DFT results

[r2SCAN+rVV10] ZrO2 with the monoclinic P21/c structure, Ba acceptors on 6.25% of the cation sublattice, O-site vacancies (3.12%) providing charge compensation, lattice-matched to the polar phase's (001) plane under +2% biaxial strain, own minimum-energy orientation, cation disorder from a single Zr30Ba2O62 SQS: density = 5.822 g cm⁻³, effective frequency of the polar lattice vibrations = 337 cm⁻¹
[r2SCAN+rVV10] Fe-doped tetragonal (P42/nmc) Hf0.5Zr0.5O2 with Fe on 18.8% of cation sites and compensating vacancies on 4.69% of O sites, cell and ions relaxed to zero stress, single Hf13Zr13Fe6O61 SQS cell (remark: the tetragonal cell is distorted, and is tetragonal only on average): density = 7.590 g cm⁻³, effective frequency of the polar lattice vibrations = 265 cm⁻¹
[r2SCAN+rVV10] polar orthorhombic (Pca21) Hf0.5Zr0.5O2 with Ga on 12.5% of the cation sites and compensating vacancies on 3.12% of the O sites, (111) film at +2% biaxial strain, one quasi-random Hf14Zr14Ga4O62 cell (remark: the polar phase is strongly distorted): density = 7.707 g cm⁻³, effective frequency of the polar lattice vibrations = 256 cm⁻¹
[r2SCAN+rVV10] tetragonal P42/nmc HfO2 with Ce substituting 6.25% of the cations, lattice-matched to the polar phase's (111) plane under -2% biaxial strain, own minimum-energy orientation, cation disorder from a single Hf30Ce2O64 SQS (remark: the tetragonal cell is distorted, and is tetragonal only on average): density = 10.022 g cm⁻³, effective frequency of the polar lattice vibrations = 282 cm⁻¹
[r2SCAN+rVV10] polar orthorhombic (Pca21) HfO2 with Lu on 6.25% of the cation sites and Ta on 6.25% of the cation sites, cell and ions relaxed to zero stress, single Hf28Lu2Ta2O64 SQS cell: density = 10.534 g cm⁻³, effective frequency of the polar lattice vibrations = 308 cm⁻¹
[rev-vdW-DF2] solid Ru(cod)(C6H4F2) (C6H4F2 has SMILES Fc1ccc(F)cc1), molecular solid, space group P212121, 4 formula units in the primitive cell: density = 1.852 g cm⁻³, shortest cell axis length = 6.351 Å, median of the three unit-cell edge lengths = 7.643 Å, greatest of the three unit-cell edge lengths = 23.888 Å
[r2SCAN+rVV10] wurtzite AlN with B on 4.17% of the cation sites, (0001) film at -3% biaxial strain, one quasi-random Al46B2N48 cell: density = 3.446 g cm⁻³, effective polar phonon frequency normal to the c axis = 728 cm⁻¹, c-axis effective polar phonon wavenumber = 664 cm⁻¹
[r2SCAN+rVV10] nitrogen-doped polar orthorhombic HfO2 (space group Pca2_1), N on 3.12% of anion sites, compensating V_O on 1.56% of O sites, (111) film, ε_biaxial = 0%, Hf32O61N2 per cell: density = 10.477 g cm⁻³, effective frequency of the polar lattice vibrations = 312 cm⁻¹
[r2SCAN+rVV10] tetragonal (P42/nmc) HfO2 with La on 12.5% of the cation sites and compensating vacancies on 3.12% of the O sites, with the dopants clustered on neighbouring sites, unstrained Hf28La4O62 supercell (remark: the tetragonal cell is distorted, and is tetragonal only on average): density = 9.848 g cm⁻³, effective frequency of the polar lattice vibrations = 256 cm⁻¹
[rev-vdW-DF2] Mg(C7H17N)(C5H5)2(cr) (SMILES code CC(C)C(N)C(C)C for C7H17N), molecular solid, space group: C2/c, formula units per primitive cell: 4: density = 1.114 g cm⁻³, unit cell dimension along the unique axis = 9.781 Å
[DFT-PBEsol] hafnium nitride (HfN) [Fm-3m], random distribution of Si on the Hf sublattice, defect-to-lattice-site ratio 12.0:100, corresponding to 24% of the hafnium positions (remark: the lattice partly rebuilt itself on relaxing; not fully relaxed): density = 11.7 g cm⁻³, volumetric strain with respect to the ideal crystal with an equal number of sites (error bar of at least 0.5 percentage points) = -2.3 %
[DFT-PBEsol] Cu-Al compound Cu3Al [Pmmn], Cu lattice sites left vacant at random, defect-to-lattice-site ratio 6.2:100, corresponding to 8% of the copper positions (remark: a cell changed shape, which a film might not allow): density = 7.15 g cm⁻³, volumetric strain with respect to the ideal crystal with an equal number of sites (error bar of at least 0.5 percentage points) = -1.6 %
[r2SCAN+rVV10] monoclinic P21/c phase of HfO2 with 6.25% uncompensated vacancies on the O sublattice, unstrained Hf32O60 supercell: density = 10.205 g cm⁻³, effective frequency of the polar lattice vibrations = 356 cm⁻¹
[DFT-PBEsol] tantalum nitride (Ta2N) [P-3m1], random distribution of Ti on the Ta sublattice, defect-to-lattice-site ratio 12.1:100, corresponding to 18% of the tantalum positions: density = 14.0 g cm⁻³, volumetric strain with respect to the ideal crystal with an equal number of sites (error bar of at least 0.5 percentage points) = -1.6 %
[r2SCAN+rVV10] hydrogenated amorphous silicon carbide (SiC:H) with 42% H (remark: the glass is a bond-switching model): density = 1.98 g cm⁻³
[r2SCAN+rVV10] wurtzite GaN alloyed with Sr and Ge at 25% and 25% of the cation sites, respectively, cell and ions relaxed to zero stress, single Ga24Sr12Ge12N48 SQS cell: density = 5.558 g cm⁻³
[r2SCAN+rVV10] ZrO2 with the monoclinic P21/c structure, Gd acceptors on 6.25% of the cation sublattice, O-site vacancies (1.56%) providing charge compensation, lattice-matched to the polar phase's (001) plane under -2% biaxial strain, own minimum-energy orientation, cation disorder from a single Zr30Gd2O63 SQS: density = 6.093 g cm⁻³, effective frequency of the polar lattice vibrations = 362 cm⁻¹
[r2SCAN+rVV10] Si-substituted wurtzite GaN (cation-site fraction 12.5%) with compensating cation vacancies (cation-site fraction 4.17%), cell and ions relaxed to zero stress, single Ga40Si6N48 SQS cell: density = 5.717 g cm⁻³, effective polar phonon frequency normal to the c axis = 563 cm⁻¹, c-axis effective polar phonon wavenumber = 538 cm⁻¹
[DFT-PBEsol] Pt-Al compound Pt2Al3 [P-3m1], Pt lattice sites left vacant at random, defect-to-lattice-site ratio 6.0:100, corresponding to 15% of the platinum positions: density = 8.82 g cm⁻³, volumetric strain with respect to the ideal crystal with an equal number of sites (error bar of at least 0.5 percentage points) = -2.1 %
[r2SCAN+rVV10] wurtzite AlN alloyed with Zn and Hf at 16.7% and 16.7% of the cation sites, respectively, (0001) film, in-plane biaxial strain -2%, a single quasi-random Al32Zn8Hf8N48 configuration: density = 5.460 g cm⁻³, effective polar phonon frequency normal to the c axis = 610 cm⁻¹, c-axis effective polar phonon wavenumber = 512 cm⁻¹
[r2SCAN+rVV10] gallium and fluorine co-doped monoclinic ZrO2 (P21/c) with cation-site and anion-site dopant fractions of 6.25% and 3.12% respectively, cell and ions relaxed to zero stress, single Zr30Ga2O62F2 SQS cell: density = 5.784 g cm⁻³, effective frequency of the polar lattice vibrations = 348 cm⁻¹
[r2SCAN+rVV10] monoclinic (P21/c) ZrO2 with C on 6.25% of the cation sites, stress-free, one quasi-random Zr30C2O64 cell: density = 5.585 g cm⁻³, effective frequency of the polar lattice vibrations = 359 cm⁻¹
[r2SCAN+rVV10] monoclinic (P21/c) HfO2 with Gd on 12.5% of the cation sites and compensating vacancies on 3.12% of the O sites, clamped to the polar phase's (001) plane at +2% biaxial strain, in its own lowest orientation, one quasi-random Hf28Gd4O62 cell: density = 9.742 g cm⁻³, effective frequency of the polar lattice vibrations = 330 cm⁻¹
[r2SCAN+rVV10] w-ZnO:Sr with Sr at 4.17% of cation sites, cell and ions relaxed to zero stress, single Zn46Sr2O48 SQS cell: density = 5.707 g cm⁻³, effective polar phonon frequency normal to the c axis = 397 cm⁻¹, c-axis effective polar phonon wavenumber = 372 cm⁻¹
[r2SCAN+rVV10] Al-doped tetragonal (P42/nmc) Hf0.5Zr0.5O2 with Al on 6.25% of cation sites and compensating vacancies on 1.56% of O sites, lattice-matched to the polar phase's (111) plane under 0% biaxial strain, own minimum-energy orientation, cation disorder from a single Hf15Zr15Al2O63 SQS (remark: the tetragonal cell is distorted, and is tetragonal only on average): density = 7.941 g cm⁻³, effective frequency of the polar lattice vibrations = 199 cm⁻¹
[r2SCAN+rVV10] HfO2 with the monoclinic P21/c structure, Pb acceptors on 6.25% of the cation sublattice, O-site vacancies (3.12%) providing charge compensation, cell and ions relaxed to zero stress, single Hf30Pb2O62 SQS cell: density = 10.146 g cm⁻³, effective frequency of the polar lattice vibrations = 331 cm⁻¹
[r2SCAN+rVV10] baddeleyite-type (P21/c) ZrO2 with La substituting 6.25% of the cations, dopant-compensating vacancies on 1.56% of the O sites and additional uncompensated vacancies on 3.12% of the O sites, cell and ions relaxed to zero stress, single Zr30La2O61 SQS cell: density = 5.859 g cm⁻³, effective frequency of the polar lattice vibrations = 337 cm⁻¹
[r2SCAN+rVV10] wurtzite AlN with Zn on 25% of the cation sites and Zr on 25% of the cation sites, stress-free, one quasi-random Al24Zn12Zr12N48 cell: density = 4.671 g cm⁻³, effective polar phonon frequency normal to the c axis = 547 cm⁻¹, c-axis effective polar phonon wavenumber = 388 cm⁻¹
[r2SCAN+rVV10] wurtzite GaN with Sr on 8.33% of the cation sites and Si on 8.33% of the cation sites, stress-free, one quasi-random Ga40Sr4Si4N48 cell: density = 5.781 g cm⁻³, effective polar phonon frequency normal to the c axis = 518 cm⁻¹, c-axis effective polar phonon wavenumber = 471 cm⁻¹
[r2SCAN+rVV10] Hf0.5Zr0.5O2 with the monoclinic P21/c structure, Mg acceptors on 6.25% of the cation sublattice, O-site vacancies (3.12%) providing charge compensation, cell and ions relaxed to zero stress, single Hf15Zr15Mg2O62 SQS cell: density = 7.642 g cm⁻³, effective frequency of the polar lattice vibrations = 348 cm⁻¹
[rev-vdW-DF2] solid Rh(hfac)3, molecular crystal, space group P21/c, 4 formula units per primitive cell, hypothetical packing copied from the Cr analogue: density = 2.226 g cm⁻³, unit cell dimension along the unique axis = 13.015 Å
[DFT-PBEsol] molybdenum silicide (Mo5Si3) [I4/mcm], Si lattice sites left vacant at random, defect-to-lattice-site ratio 6.2:100, corresponding to 17% of the silicon positions: density = 8.38 g cm⁻³, volumetric strain with respect to the ideal crystal with an equal number of sites (error bar of at least 0.5 percentage points) = -2.8 %